Relaxed structures from a DFT study of these cases:
- the reaction Ga(OiPr)2* + iPrOH(g) → Ga(OiPr)3* + H* (on O) at a top Ga atom (originally bonded to 3 O) on bare β-Ga2O3(010)
- the reaction Ga(OiPr)3* + 3 H* (on O) → Ga vacancy holding 3 H + Ga(OiPr)3(g) at a top Ga atom (originally bonded to 3 O) on bare β-Ga2O3(010)
- the reaction Ga* + 3 iPrOH(g) → Ga vacancy holding 3 H + Ga(OiPr)3(g) at a top Ga atom (originally bonded to 3 O) on bare β-Ga2O3(010)
- the etch reaction 1/2 Ga2O3(s) + 3 iPrOH(g) → Ga(OiPr)3(g) + 1.5 H2O(g) of bulk Ga2O3 (C2/m)
- a top Ga atom (originally bonded to 3 O) carrying 2 OiPr (the surface has 2 H on its O atoms) on bare β-Ga2O3(010)
- a top Ga atom (originally bonded to 3 O) carrying 3 OiPr (the surface has 3 H on its O atoms) on bare β-Ga2O3(010)

They can include metastable forms and reference structures, such as a clean host or a free molecule. Learned potentials proposed many of the starting structures, and made any amorphous part.

A slab (C9Ga48H24O75), relaxed in r2SCAN+rVV10 with the first 40 atoms held:
156
Lattice="11.595 0 0 -2.9132 11.8541 0 0 0 27.5" pbc="T T F"
O 1.456 0.069 6.014
O 7.253 0.069 6.014
O 1.499 3.641 6.036
O 7.296 3.641 6.036
O 4.134 3.983 6
O 9.931 3.983 6
O -1.263 7.878 6
O 4.535 7.878 6
O 1.372 8.219 6.035
O 7.17 8.219 6.035
O 1.416 11.791 6.014
O 7.213 11.791 6.014
Ga 1.415 1.8 6.404
Ga 7.213 1.8 6.404
Ga -0.049 4.481 6.366
Ga 5.748 4.481 6.366
Ga 2.92 7.38 6.366
Ga 8.718 7.38 6.366
Ga 1.456 10.06 6.404
Ga 7.253 10.06 6.404
Ga 4.34 0.983 7.488
Ga 10.137 0.983 7.488
Ga 3.006 4.064 7.471
Ga 8.803 4.064 7.471
Ga -0.135 7.796 7.471
Ga 5.663 7.796 7.471
Ga -1.469 10.877 7.488
Ga 4.329 10.877 7.488
O 0.099 5.854 7.574
O 5.896 5.854 7.574
O 2.772 6.006 7.574
O 8.57 6.006 7.574
O 0.068 2.008 7.723
O 5.866 2.008 7.723
O 2.818 2.07 7.684
O 8.616 2.07 7.684
O 0.053 9.79 7.684
O 5.85 9.79 7.684
O 2.803 9.852 7.722
O 8.6 9.852 7.722
O 4.218 4.082 9.006
O 10.002 4.073 9.044
O 4.277 0.035 9.125
O 1.543 3.865 9.122
O 7.389 3.888 9.059
O 4.497 7.743 9.086
O -1.288 7.802 9.066
O 1.311 8.013 9.136
O 7.088 7.968 9.128
O -1.432 11.842 9.101
O 7.171 11.852 9.092
Ga 7.13 1.874 9.221
Ga 0.011 4.925 9.197
Ga 5.844 4.925 9.194
Ga 2.854 6.968 9.162
Ga 8.671 6.985 9.163
Ga 1.566 9.996 9.237
O 4.37 11.811 9.169
Ga 1.334 1.889 9.261
Ga 7.286 9.95 9.255
Ga 3.034 3.995 10.438
Ga 8.796 4.064 10.496
Ga 10.052 0.985 10.627
O 2.784 2.108 10.618
O 8.555 2.066 10.634
O 2.68 5.874 10.603
Ga 5.682 7.742 10.58
Ga -0.108 7.83 10.552
Ga -1.501 10.823 10.6
Ga 4.323 1.063 10.662
O 0.074 1.858 10.714
O 5.924 1.967 10.675
O 0.049 5.914 10.732
O 8.669 5.983 10.663
O 0.091 9.814 10.719
O 5.846 9.753 10.687
O 8.498 9.937 10.736
O 2.725 10.012 10.729
O 5.801 5.817 10.771
Ga 4.347 10.903 10.819
O 7.454 3.977 11.934
O 10.078 4.013 12.042
O 3.989 4.232 12.061
O 4.335 7.695 12.106
O -1.387 7.863 12.1
O 1.363 7.941 12.109
O 7.077 7.908 12.13
O 9.987 0.021 12.195
Ga 7.166 1.942 12.245
Ga 2.8 6.734 12.204
Ga 1.531 10.098 12.249
O -1.37 11.821 12.204
O 4.302 0.154 12.295
Ga 5.759 4.589 12.327
Ga -0.01 4.958 12.33
Ga 8.634 6.905 12.27
Ga 7.237 9.961 12.329
O 7.259 0.042 12.424
Ga 0.865 1.764 12.42
O 1.327 3.654 12.417
H 3.489 9.089 12.865
O 5.787 2.723 13.295
Ga 8.76 4.102 13.328
Ga -0.041 7.805 13.371
Ga 5.638 7.796 13.428
O 2.965 9.704 13.416
Ga -1.524 10.47 13.428
Ga 2.872 3.821 13.453
O 5.751 9.611 13.544
Ga 4.649 1.351 13.728
O 8.534 2.343 13.666
O 0.08 9.644 13.72
O 8.509 9.791 13.721
Ga 9.831 1.017 13.78
O 2.642 5.703 13.814
O 8.518 5.838 13.786
O 5.911 5.926 13.78
O 0.133 6.056 13.83
O -0.086 1.634 13.953
H 6.895 5.869 14.006
H 1.669 5.854 14.079
O 3.069 2.199 14.163
Ga 4.358 10.832 14.231
O 5.674 0.237 14.837
H 4.37 7.99 14.939
O 8.79 0.052 14.979
H 2.008 8.561 15.388
C 4.088 8.518 15.94
O 4.263 9.864 15.863
H 3.239 0.46 16.026
H 7.258 10.009 16.123
H 8.348 11.397 16.075
H 4.764 2.455 16.246
H 2.507 7.03 16.172
C 2.632 8.115 16.165
H 0.995 10.671 16.19
C 5.387 0.38 16.253
H 10.386 1.856 16.276
H 6.516 2.214 16.329
C 9.192 0.053 16.374
C 1.08 11.702 16.534
H 8.666 2.14 16.627
C 7.463 10.981 16.565
C 5.555 1.83 16.672
H 6.057 8.145 16.75
C 9.508 1.473 16.809
H 3.202 11.604 16.764
H 5.424 11.518 16.926
H 4.911 6.809 17.008
C 5.018 7.896 16.975
H 2.31 8.513 17.131
H 7.684 10.863 17.629
H 0.863 11.736 17.605
H 5.501 1.922 17.759
H 9.744 1.492 17.876
H 4.779 8.305 17.959

A slab (C9Ga48H24O75), relaxed in r2SCAN+rVV10 with the first 40 atoms held:
156
Lattice="11.595 0 0 -2.9132 11.8541 0 0 0 27.5" pbc="T T F"
O 1.456 0.069 6.014
O 7.253 0.069 6.014
O 1.499 3.641 6.036
O 7.296 3.641 6.036
O 4.134 3.983 6
O 9.931 3.983 6
O -1.263 7.878 6
O 4.535 7.878 6
O 1.372 8.219 6.035
O 7.17 8.219 6.035
O 1.416 11.791 6.014
O 7.213 11.791 6.014
Ga 1.415 1.8 6.404
Ga 7.213 1.8 6.404
Ga -0.049 4.481 6.366
Ga 5.748 4.481 6.366
Ga 2.92 7.38 6.366
Ga 8.718 7.38 6.366
Ga 1.456 10.06 6.404
Ga 7.253 10.06 6.404
Ga 4.34 0.983 7.488
Ga 10.137 0.983 7.488
Ga 3.006 4.064 7.471
Ga 8.803 4.064 7.471
Ga -0.135 7.796 7.471
Ga 5.663 7.796 7.471
Ga -1.469 10.877 7.488
Ga 4.329 10.877 7.488
O 0.099 5.854 7.574
O 5.896 5.854 7.574
O 2.772 6.006 7.574
O 8.57 6.006 7.574
O 0.068 2.008 7.723
O 5.866 2.008 7.723
O 2.818 2.07 7.684
O 8.616 2.07 7.684
O 0.053 9.79 7.684
O 5.85 9.79 7.684
O 2.803 9.852 7.722
O 8.6 9.852 7.722
O 4.2 4.055 9.014
O 9.996 4.069 9.044
O 4.276 0.03 9.114
O 10.107 0.027 9.111
O 1.541 3.853 9.131
O 7.377 3.884 9.08
O -1.299 7.803 9.064
O 4.487 7.76 9.066
O 1.315 8 9.124
O 7.087 7.983 9.121
O -1.423 11.838 9.093
Ga 1.312 1.88 9.244
Ga 7.148 1.869 9.235
Ga 0.005 4.925 9.193
Ga 5.821 4.91 9.18
Ga 2.857 6.953 9.185
Ga 8.66 6.98 9.171
Ga 1.575 9.985 9.232
O 4.379 11.814 9.167
Ga 7.288 9.972 9.252
Ga 3.003 3.996 10.458
Ga 8.79 4.052 10.505
Ga -0.104 7.83 10.544
Ga 10.113 1.035 10.648
O 8.578 2.073 10.645
O 2.729 5.874 10.641
Ga 5.665 7.797 10.558
Ga -1.491 10.8 10.578
Ga 4.341 1.032 10.655
O 5.941 1.919 10.695
O 2.752 2.043 10.678
O 0.039 5.927 10.71
O 5.817 5.873 10.719
O 8.664 5.98 10.68
O 0.106 9.797 10.688
O 5.855 9.793 10.684
O 8.497 9.939 10.732
O 2.742 10.011 10.717
O 0.163 1.829 10.768
Ga 4.347 10.93 10.828
O 7.391 3.95 11.978
O 4.132 4.019 11.963
O 10.071 4.006 12.022
O 4.347 7.734 12.061
O 1.37 7.918 12.096
O 7.084 7.936 12.112
O -1.385 7.956 12.109
O 10.027 0.041 12.207
Ga 1.537 10.024 12.236
O -1.355 11.714 12.214
O 4.286 0.079 12.253
Ga 1.36 1.77 12.296
Ga 7.087 1.959 12.316
O 1.409 3.743 12.281
Ga 5.757 4.759 12.259
Ga 0.006 4.955 12.305
Ga 2.82 6.717 12.286
Ga 8.658 6.959 12.263
Ga 7.241 9.965 12.326
O 7.281 0.053 12.458
H 3.529 9.075 12.805
Ga 8.762 4.151 13.307
Ga 2.937 3.962 13.39
Ga 0 7.715 13.385
Ga 5.629 7.819 13.404
O 2.995 9.667 13.377
Ga -1.502 10.282 13.359
O 5.753 2.582 13.457
O 5.757 9.631 13.545
Ga 9.766 1.011 13.729
Ga 4.551 1.258 13.69
O 8.572 2.395 13.705
O 0.12 9.564 13.739
O -0.022 1.616 13.812
O 2.845 2.134 13.767
O 2.915 5.714 13.8
O 8.481 5.877 13.763
O -0.055 5.987 13.805
O 5.942 5.972 13.755
O 8.476 9.814 13.751
H 6.95 5.92 13.943
Ga 4.331 10.802 14.222
H 0.294 2.076 14.596
O 5.458 0.084 14.847
H 4.319 8.012 14.901
O 8.766 0.073 14.974
H 1.973 8.719 15.401
H 3.005 0.429 15.929
C 4.051 8.519 15.906
O 4.278 9.87 15.864
H 2.411 7.088 15.975
C 2.582 8.158 16.111
H 0.634 10.599 16.1
H 8.274 11.415 16.122
C 5.13 0.201 16.246
H 7.165 10.051 16.223
H 10.311 1.917 16.322
H 4.662 2.319 16.267
C 9.117 0.107 16.377
H 6.376 1.951 16.455
H 8.576 2.2 16.544
C 0.78 11.615 16.465
C 7.377 11.039 16.625
C 5.373 1.621 16.726
H 6.003 8.064 16.72
C 9.4 1.536 16.803
H 2.884 11.361 16.762
H 4.807 6.766 16.939
C 4.954 7.848 16.933
H 5.328 11.581 16.904
H 2.288 8.449 17.124
H 0.516 11.655 17.524
H 7.588 10.964 17.695
H 5.251 1.692 17.81
H 9.571 1.583 17.88
H 4.723 8.243 17.925

A slab (C9Ga48H24O75), relaxed in r2SCAN+rVV10 with the first 40 atoms held:
156
Lattice="11.595 0 0 -2.9132 11.8541 0 0 0 27.5" pbc="T T F"
O 1.456 0.069 6.014
O 7.253 0.069 6.014
O 1.499 3.641 6.036
O 7.296 3.641 6.036
O 4.134 3.983 6
O 9.931 3.983 6
O -1.263 7.878 6
O 4.535 7.878 6
O 1.372 8.219 6.035
O 7.17 8.219 6.035
O 1.416 11.791 6.014
O 7.213 11.791 6.014
Ga 1.415 1.8 6.404
Ga 7.213 1.8 6.404
Ga -0.049 4.481 6.366
Ga 5.748 4.481 6.366
Ga 2.92 7.38 6.366
Ga 8.718 7.38 6.366
Ga 1.456 10.06 6.404
Ga 7.253 10.06 6.404
Ga 4.34 0.983 7.488
Ga 10.137 0.983 7.488
Ga 3.006 4.064 7.471
Ga 8.803 4.064 7.471
Ga -0.135 7.796 7.471
Ga 5.663 7.796 7.471
Ga -1.469 10.877 7.488
Ga 4.329 10.877 7.488
O 0.099 5.854 7.574
O 5.896 5.854 7.574
O 2.772 6.006 7.574
O 8.57 6.006 7.574
O 0.068 2.008 7.723
O 5.866 2.008 7.723
O 2.818 2.07 7.684
O 8.616 2.07 7.684
O 0.053 9.79 7.684
O 5.85 9.79 7.684
O 2.803 9.852 7.722
O 8.6 9.852 7.722
O 4.195 4.086 9.015
O 9.996 4.068 9.039
O 4.288 0.023 9.109
O 10.093 0.007 9.102
O 1.529 3.87 9.124
O 7.375 3.886 9.072
O -1.299 7.814 9.06
O 4.485 7.755 9.076
O 1.31 8.008 9.129
O 7.083 7.98 9.131
O -1.431 11.84 9.092
Ga 7.144 1.869 9.224
Ga 0 4.933 9.199
Ga 5.821 4.922 9.203
Ga 2.847 6.95 9.182
Ga 8.667 6.985 9.162
Ga 1.576 9.986 9.228
Ga 7.296 9.963 9.229
O 4.383 11.802 9.177
Ga 1.318 1.888 9.275
Ga 2.986 3.995 10.456
Ga 8.792 4.05 10.494
Ga -0.115 7.84 10.548
Ga 10.101 1.004 10.647
Ga 4.321 1.064 10.629
O 2.771 2.074 10.597
O 8.571 2.05 10.637
Ga 5.662 7.75 10.555
Ga -1.474 10.845 10.6
O 5.944 1.925 10.688
O 0.033 5.942 10.715
O 2.724 5.896 10.652
O 8.661 5.977 10.659
O 0.105 9.816 10.701
O 5.857 9.758 10.739
O 8.527 9.929 10.699
O 2.737 10.001 10.722
O 0.138 1.811 10.78
O 5.796 5.836 10.78
Ga 4.34 10.91 10.829
O 7.435 3.948 11.943
O 4.049 4.041 11.99
O 10.072 4.016 12.007
O 4.349 7.784 12.114
O -1.405 7.947 12.097
O 7.107 7.91 12.121
O 1.359 7.955 12.112
O 4.29 0.126 12.247
Ga 7.314 9.939 12.225
Ga 1.504 10.058 12.218
O -1.368 11.756 12.233
O 7.025 11.828 12.176
Ga 7.153 1.944 12.266
O 1.363 3.744 12.281
Ga 5.74 4.565 12.321
Ga -0.01 4.979 12.323
Ga 2.805 6.743 12.289
Ga 8.68 6.899 12.259
O 7.226 0.031 12.472
Ga 1.086 1.797 12.494
H 3.508 9.119 12.886
Ga 8.784 4.089 13.309
O 5.779 2.678 13.363
Ga 2.845 3.999 13.417
Ga 5.675 7.647 13.368
Ga -0.03 7.754 13.385
O 2.948 9.733 13.405
Ga -1.535 10.383 13.422
Ga 4.51 1.391 13.62
Ga 9.873 1.01 13.731
O 8.554 2.326 13.651
O 5.832 9.488 13.706
O 0.073 9.603 13.745
O 8.44 9.837 13.745
O 2.851 2.199 13.836
O 2.881 5.761 13.811
O 8.474 5.823 13.763
O 5.965 5.864 13.792
O -0.088 6.028 13.809
O -0.061 1.647 13.912
H 6.998 5.825 13.938
Ga 4.104 11.014 14.264
H 6.29 9.778 14.512
O 5.45 0.263 14.837
O 8.791 0.001 14.914
H 4.119 8.111 14.887
H 1.841 8.915 15.483
O 4.246 9.972 15.824
H 2.96 0.63 15.856
C 3.933 8.619 15.881
H 0.562 10.783 16.008
H 10.276 1.99 16.148
H 2.228 7.293 16.104
C 5.072 0.357 16.24
H 4.667 2.483 16.238
C 2.462 8.357 16.184
H 8.185 11.43 16.206
C 9.045 0.211 16.334
H 8.534 2.315 16.262
C 0.708 11.792 16.392
H 6.357 2.064 16.546
C 9.338 1.674 16.62
H 5.896 8.052 16.614
H 7.042 10.124 16.584
C 5.326 1.766 16.739
C 7.279 11.174 16.763
H 2.8 11.497 16.762
H 5.222 11.756 16.849
H 4.625 6.859 16.942
C 4.844 7.927 16.887
H 2.234 8.701 17.198
H 0.419 11.812 17.445
H 9.451 1.82 17.697
H 5.132 1.83 17.811
H 7.482 11.299 17.829
H 4.704 8.371 17.875

A slab (C9Ga48H24O75), relaxed in r2SCAN+rVV10 with the first 40 atoms held:
156
Lattice="11.595 0 0 -2.9132 11.8541 0 0 0 27.5" pbc="T T F"
O 1.456 0.069 6.014
O 7.253 0.069 6.014
O 1.499 3.641 6.036
O 7.296 3.641 6.036
O 4.134 3.983 6
O 9.931 3.983 6
O -1.263 7.878 6
O 4.535 7.878 6
O 1.372 8.219 6.035
O 7.17 8.219 6.035
O 1.416 11.791 6.014
O 7.213 11.791 6.014
Ga 1.415 1.8 6.404
Ga 7.213 1.8 6.404
Ga -0.049 4.481 6.366
Ga 5.748 4.481 6.366
Ga 2.92 7.38 6.366
Ga 8.718 7.38 6.366
Ga 1.456 10.06 6.404
Ga 7.253 10.06 6.404
Ga 4.34 0.983 7.488
Ga 10.137 0.983 7.488
Ga 3.006 4.064 7.471
Ga 8.803 4.064 7.471
Ga -0.135 7.796 7.471
Ga 5.663 7.796 7.471
Ga -1.469 10.877 7.488
Ga 4.329 10.877 7.488
O 0.099 5.854 7.574
O 5.896 5.854 7.574
O 2.772 6.006 7.574
O 8.57 6.006 7.574
O 0.068 2.008 7.723
O 5.866 2.008 7.723
O 2.818 2.07 7.684
O 8.616 2.07 7.684
O 0.053 9.79 7.684
O 5.85 9.79 7.684
O 2.803 9.852 7.722
O 8.6 9.852 7.722
O 4.21 4.087 9.004
O 9.995 4.062 9.043
O 4.282 0.023 9.111
O 10.087 -0.001 9.097
O 1.531 3.87 9.13
O 7.376 3.881 9.07
O -1.302 7.81 9.054
O 4.486 7.773 9.079
O 1.308 8.013 9.132
O 7.082 7.985 9.128
O -1.428 11.841 9.096
Ga 7.135 1.866 9.224
Ga -0.005 4.93 9.199
Ga 5.836 4.931 9.212
Ga 2.853 6.969 9.16
Ga 8.66 6.984 9.163
Ga 1.578 9.991 9.235
Ga 7.298 9.958 9.237
O 4.38 11.797 9.183
Ga 1.32 1.888 9.272
Ga 3.016 4 10.432
Ga 8.782 4.045 10.504
Ga -0.121 7.842 10.535
Ga 10.07 0.986 10.644
Ga 4.315 1.055 10.637
O 8.551 2.046 10.642
O 2.778 2.092 10.607
O 2.701 5.902 10.62
O 8.67 5.969 10.649
Ga 5.664 7.755 10.572
Ga -1.478 10.836 10.6
O 5.931 1.921 10.679
O 0.033 5.935 10.725
O 0.105 9.815 10.704
O 8.521 9.932 10.712
O 2.741 10.004 10.735
O 0.107 1.807 10.755
O 5.786 5.852 10.773
O 5.857 9.761 10.756
Ga 4.345 10.916 10.848
O 7.416 3.97 11.947
O 10.053 3.966 12.017
O 4.007 4.164 12.01
O 4.367 7.802 12.143
O -1.387 7.915 12.079
O 7.121 7.901 12.104
O 1.377 7.975 12.121
Ga 2.847 6.796 12.203
Ga 1.531 10.057 12.237
O -1.373 11.777 12.222
O 7.011 11.821 12.183
O 4.281 0.115 12.256
Ga 7.128 1.968 12.263
O 1.305 3.702 12.335
Ga -0.065 4.954 12.309
Ga 8.673 6.872 12.265
Ga 7.294 9.918 12.255
Ga 5.743 4.634 12.416
O 7.217 0.04 12.492
Ga 0.98 1.774 12.469
H 3.541 9.133 12.989
O 5.728 2.684 13.316
Ga 8.732 4.126 13.333
Ga 2.839 3.893 13.378
Ga 5.755 7.52 13.397
Ga -0.051 7.796 13.36
Ga -1.541 10.429 13.438
O 2.946 9.744 13.473
Ga 4.508 1.374 13.631
Ga 9.818 1.021 13.731
O 8.511 2.346 13.664
O 8.451 9.834 13.746
O 2.613 5.731 13.773
O 5.702 5.805 13.827
O 8.752 5.86 13.767
O 0.152 6.053 13.804
O 5.822 9.37 13.777
O 0.061 9.624 13.756
O -0.098 1.617 13.922
O 2.861 2.167 13.918
H 1.606 5.871 13.989
Ga 4.1 11.052 14.316
H 6.259 9.641 14.6
O 8.792 0.003 14.932
O 5.443 0.313 14.87
H 3.786 7.677 14.906
H 2.316 9.331 15.942
O 4.221 10.146 15.931
C 3.796 7.784 15.993
H 3.074 0.8 16.106
H 10.488 1.859 16.113
H 6.463 2.392 16.137
H 4.734 2.736 16.058
H 8.146 11.174 16.177
C 9.099 0.2 16.349
C 5.222 0.63 16.273
H 8.784 2.342 16.293
H 3.159 6.988 16.386
H 4.814 7.623 16.362
C 3.314 9.174 16.386
H 0.749 11.005 16.431
C 5.49 2.101 16.532
C 9.542 1.628 16.616
H 6.863 10.029 16.631
C 3.816 0.208 16.653
H 5.948 0.023 16.815
C 7.235 11.046 16.767
H 5.26 11.846 16.882
H 5.464 2.301 17.606
H 3.648 0.367 17.72
H 9.702 1.76 17.688
H 7.483 11.173 17.823
C 3.202 9.277 17.903
H 2.834 10.258 18.206
H 2.521 8.521 18.301
H 4.186 9.128 18.354

A slab (C9Ga48H24O75), relaxed in r2SCAN+rVV10 with the first 40 atoms held:
156
Lattice="11.595 0 0 -2.9132 11.8541 0 0 0 27.5" pbc="T T F"
O 1.456 0.069 6.014
O 7.253 0.069 6.014
O 1.499 3.641 6.036
O 7.296 3.641 6.036
O 4.134 3.983 6
O 9.931 3.983 6
O -1.263 7.878 6
O 4.535 7.878 6
O 1.372 8.219 6.035
O 7.17 8.219 6.035
O 1.416 11.791 6.014
O 7.213 11.791 6.014
Ga 1.415 1.8 6.404
Ga 7.213 1.8 6.404
Ga -0.049 4.481 6.366
Ga 5.748 4.481 6.366
Ga 2.92 7.38 6.366
Ga 8.718 7.38 6.366
Ga 1.456 10.06 6.404
Ga 7.253 10.06 6.404
Ga 4.34 0.983 7.488
Ga 10.137 0.983 7.488
Ga 3.006 4.064 7.471
Ga 8.803 4.064 7.471
Ga -0.135 7.796 7.471
Ga 5.663 7.796 7.471
Ga -1.469 10.877 7.488
Ga 4.329 10.877 7.488
O 0.099 5.854 7.574
O 5.896 5.854 7.574
O 2.772 6.006 7.574
O 8.57 6.006 7.574
O 0.068 2.008 7.723
O 5.866 2.008 7.723
O 2.818 2.07 7.684
O 8.616 2.07 7.684
O 0.053 9.79 7.684
O 5.85 9.79 7.684
O 2.803 9.852 7.722
O 8.6 9.852 7.722
O 4.178 4.089 9.047
O 10.001 4.07 9.026
O -1.35 7.793 9.022
O 4.298 0.011 9.107
O 10.08 0.031 9.121
O 1.559 3.87 9.116
O 7.359 3.874 9.105
O 4.476 7.797 9.071
O 1.287 7.992 9.125
O 7.094 7.998 9.114
O -1.412 11.824 9.14
O 4.351 11.806 9.13
Ga 0.019 4.908 9.181
Ga 5.806 4.901 9.177
Ga 8.627 6.945 9.173
Ga 2.854 6.952 9.189
Ga 1.535 9.97 9.197
Ga 7.327 9.989 9.228
Ga 1.34 1.878 9.262
Ga 7.147 1.869 9.261
Ga 2.981 4.022 10.529
Ga 8.811 3.999 10.491
Ga -0.192 7.808 10.486
Ga 5.682 7.833 10.549
Ga 4.32 1.042 10.632
O 2.791 2.077 10.626
O 8.593 2.082 10.614
Ga 10.109 1.026 10.68
O 5.933 1.891 10.732
O 0.065 5.939 10.678
O 2.833 5.948 10.698
O 5.843 5.928 10.685
O 8.617 5.903 10.657
O 0.039 9.79 10.656
O 5.889 9.788 10.686
O 2.698 9.929 10.733
O 8.534 10.014 10.703
Ga 4.309 10.794 10.673
O 0.157 1.824 10.764
Ga -1.484 10.936 10.758
O 4.226 4.003 12.037
O 10.032 4.03 12.017
O -1.35 7.835 12.033
O 7.216 7.934 12.048
O 7.255 3.843 12.122
O 1.478 3.905 12.089
Ga 1.322 9.975 12.093
O 4.325 0 12.198
Ga 5.764 4.925 12.235
Ga 8.72 6.847 12.249
O 4.486 7.861 12.154
O 1.458 8.014 12.186
O 4.408 11.838 12.23
O 9.935 0.023 12.278
Ga -0.014 4.987 12.298
Ga 2.93 6.872 12.313
Ga 7.441 9.948 12.254
O 1.591 0.015 12.374
Ga 1.178 1.924 12.432
Ga 6.909 1.898 12.419
H 5.354 11.724 12.485
Ga 8.738 4.005 13.327
Ga 2.903 4.106 13.371
Ga -0.034 7.756 13.372
Ga 5.843 7.876 13.405
O 8.813 9.88 13.566
Ga 4.15 1.175 13.687
O 8.514 2.231 13.725
O 2.705 2.322 13.699
O 8.49 5.767 13.745
O 0.187 9.573 13.693
Ga 10.022 1.149 13.817
O 5.703 2.019 13.782
O -0.07 2.072 13.76
O 2.977 5.838 13.801
O -0.045 6.023 13.789
O 6.005 6.039 13.78
O 6.244 9.574 13.842
H 7.02 5.909 13.962
Ga -1.196 10.869 13.999
O 0.419 11.837 14.869
H 7.082 0.587 15.125
Ga 7.74 10.06 15.09
H 0.964 11.062 15.057
H 4.5 10.694 15.246
O 6.906 11.809 15.269
H 9.28 6.933 15.566
O -2.108 10.916 15.675
C 4.507 11.641 15.787
H -1.53 8.502 15.903
H 0.435 1.662 16.09
C 8.808 0.075 16.323
H 2.16 1.45 16.347
H 8.658 2.218 16.25
C 9.552 7.644 16.35
O 7.362 8.74 16.253
H 3.806 11.578 16.625
C 1.177 1.238 16.765
C -1.934 11.598 16.936
C 8.924 1.439 16.969
H 7.281 6.222 16.957
H -1.337 7.152 17.025
H 6.168 11.155 17.05
C 8.307 8.102 17.103
H 9.936 1.616 17.334
H 0.15 11.162 17.275
H 8.714 11.43 17.469
H 1.1 1.728 17.739
C 7.596 6.918 17.739
C -0.815 10.958 17.74
H 8.231 1.515 17.809
H -0.952 9.88 17.821
H 8.611 8.803 17.897
H 6.708 7.25 18.276
H 8.253 6.388 18.432
H -0.795 11.377 18.748

A slab (C9Ga48H24O75), relaxed in r2SCAN+rVV10 with the first 40 atoms held:
156
Lattice="11.595 0 0 -2.9132 11.8541 0 0 0 27.5" pbc="T T F"
O 1.456 0.069 6.014
O 7.253 0.069 6.014
O 1.499 3.641 6.036
O 7.296 3.641 6.036
O 4.134 3.983 6
O 9.931 3.983 6
O -1.263 7.878 6
O 4.535 7.878 6
O 1.372 8.219 6.035
O 7.17 8.219 6.035
O 1.416 11.791 6.014
O 7.213 11.791 6.014
Ga 1.415 1.8 6.404
Ga 7.213 1.8 6.404
Ga -0.049 4.481 6.366
Ga 5.748 4.481 6.366
Ga 2.92 7.38 6.366
Ga 8.718 7.38 6.366
Ga 1.456 10.06 6.404
Ga 7.253 10.06 6.404
Ga 4.34 0.983 7.488
Ga 10.137 0.983 7.488
Ga 3.006 4.064 7.471
Ga 8.803 4.064 7.471
Ga -0.135 7.796 7.471
Ga 5.663 7.796 7.471
Ga -1.469 10.877 7.488
Ga 4.329 10.877 7.488
O 0.099 5.854 7.574
O 5.896 5.854 7.574
O 2.772 6.006 7.574
O 8.57 6.006 7.574
O 0.068 2.008 7.723
O 5.866 2.008 7.723
O 2.818 2.07 7.684
O 8.616 2.07 7.684
O 0.053 9.79 7.684
O 5.85 9.79 7.684
O 2.803 9.852 7.722
O 8.6 9.852 7.722
O 4.179 4.1 9.045
O 9.979 4.107 9.042
O -1.354 7.789 9.024
O 4.308 0.007 9.107
O 10.1 0.019 9.126
O 1.548 3.875 9.114
O 7.354 3.884 9.111
O 4.46 7.792 9.06
O 1.28 7.994 9.126
O 7.09 7.993 9.143
O -1.398 11.831 9.125
O 4.363 11.803 9.125
Ga 0.009 4.918 9.187
Ga 5.804 4.919 9.181
Ga 2.835 6.947 9.185
Ga 8.626 6.939 9.183
Ga 1.549 9.966 9.202
Ga 7.327 9.979 9.23
Ga 1.344 1.882 9.259
Ga 7.162 1.87 9.262
Ga 2.97 4.013 10.519
Ga 8.787 4.015 10.515
Ga -0.212 7.817 10.496
Ga 5.628 7.85 10.545
Ga 4.344 1.054 10.623
O 2.801 2.068 10.6
O 8.618 2.072 10.599
Ga 10.118 1.007 10.697
O 5.963 1.881 10.736
O 2.832 5.945 10.694
O 5.853 5.948 10.701
O 0.07 5.957 10.682
O 8.584 5.952 10.704
O 0.064 9.785 10.658
O 5.899 9.766 10.675
O 2.718 9.918 10.737
O 8.62 9.965 10.669
Ga 4.327 10.79 10.663
Ga -1.424 10.956 10.735
O 0.168 1.801 10.763
O 4.222 3.973 12.002
O 10.046 4.055 11.997
O 7.316 3.828 12.07
O 1.486 3.9 12.078
O -1.37 7.857 12.061
Ga 1.343 9.977 12.104
O 4.325 0.002 12.182
Ga 5.786 4.837 12.194
O 4.485 7.849 12.158
O 1.462 8.022 12.21
O 4.461 11.818 12.219
Ga -0.001 4.989 12.295
Ga 2.914 6.86 12.305
Ga 8.704 6.863 12.316
O 7.219 8.071 12.3
Ga 7.67 9.983 12.251
O 7.047 11.794 12.267
Ga 1.149 1.918 12.446
Ga 6.976 1.873 12.427
H 5.425 11.718 12.44
O -1.356 11.842 12.382
Ga 8.786 3.963 13.332
Ga 2.917 4.082 13.353
Ga -0.04 7.765 13.393
Ga 5.764 7.713 13.474
Ga 4.191 1.188 13.671
O -0.137 2.102 13.714
O 5.717 2.07 13.73
O 8.539 2.194 13.676
O 2.707 2.297 13.673
O 6.025 5.885 13.746
O 0.168 9.587 13.682
O 8.498 5.726 13.769
O 3.008 5.817 13.786
O -0.016 6.026 13.783
O 8.738 9.909 13.754
Ga 10.028 1.06 13.936
H 7.058 5.789 13.932
Ga -1.155 10.917 14.036
H 3.258 9.504 14.21
O 5.914 9.074 14.631
H 4.078 11.029 14.645
O 0.523 11.833 14.858
C 3.727 10.072 15.027
H 1.087 11.065 15.015
H -1.728 8.301 15.191
O 6.753 11.743 15.225
H 3.955 7.316 15.417
Ga 7.853 10.339 15.392
C 4.876 9.276 15.622
O -2.017 11.255 15.658
H 7.65 7.377 15.776
H 2.975 10.248 15.802
H -1.597 6.681 15.904
H 0.837 2.013 15.95
C -1.863 7.719 16.112
C 4.436 7.941 16.184
H 2.521 1.656 16.357
H 5.343 9.873 16.409
H 5.29 7.398 16.591
C 8.275 7.839 16.562
C 1.49 1.557 16.694
O 7.879 9.179 16.769
C 1.124 0.103 16.908
H -1.191 8.124 16.872
H 3.705 8.077 16.984
H 0.188 11.194 17.294
H 0.145 0.069 17.403
H 1.382 2.092 17.64
H 8.307 6.023 17.741
C -0.796 11.201 17.765
C 8.053 7.079 17.858
H -1.135 10.178 17.923
H 7.011 7.158 18.171
H 8.676 7.506 18.647
H -0.701 11.687 18.738
